Computed values

At the r2SCAN+rVV10 level, a free-standing (100) film of 6 cation layers cut from θ (C2/m) Al2O3 (indexed on a 11.8 × 2.9 × 5.6 Å cell, 2×1 cell, with 1 × (O replaced by 2 Cl) on each face per 33 Å² cell) (remark: not checked against measurements) shows an average cation Bader charge in cation layer 1 from the surface (averaged over both surfaces) of 2.49 e, an average cation Bader charge in cation layer 2 from the surface (averaged over both surfaces) of 2.50 e and an average cation Bader charge in cation layer 3 from the surface (averaged over both surfaces) of 2.50 e. According to r2SCAN+rVV10, a substrate-free ultrathin HfO$_2$ film (polar orthorhombic Pmn21 parent phase, (100) orientation, 8 cation layers) (indexed on a 3.4 × 5.1 × 3.8 Å cell, with 2 H2O taken up on each face per 39 Å² cell) (remark: not checked against measurements) has an average cation Bader charge in cation layer 1 from the surface (averaged over both surfaces) of 2.64 e, an average cation Bader charge in cation layer 2 from the surface (averaged over both surfaces) of 2.67 e, an average cation Bader charge in cation layer 3 from the surface (averaged over both surfaces) of 2.66 e and an average cation Bader charge in cation layer 4 from the surface (averaged over both surfaces) of 2.66 e.